First-principles data

- NbZrAs (space group Pnma, #62): r2SCAN meta-GGA crystallographic density D_x 7.85 g/cm^3, energy relative to competing phases -97 meV atom⁻¹, cohesive energy (E_coh) 5.99 eV per atom, density of states at the Fermi level 0.46 per eV per atom